{"formula": "TaW3", "sg": "Immm", "case": "(010) surface, 9.0 Å film", "xc": "MACE-MPA-0 (machine-learned potential)", "surface energy σ [J/m^2]": 3.16}
{"formula": "Ru (0001) surface", "sg": "R-3m", "case": "d_slab = 10.7 Å", "xc": "PET-MAD-S 1.6 (machine-learned potential)", "surface energy σ [J/m^2]": 2.60}
{"formula": "Mn5Fe2", "sg": "C2/c", "case": "(001) surface, 6.2 Å film", "xc": "MEAM (force field)", "surface energy σ [J/m^2]": 1.83}
{"formula": "Pd2Ni3", "sg": "R-3m", "case": "(10-11) surface, 6.8 Å film", "xc": "EAM (force field)", "surface energy σ [J/m^2]": 1.72}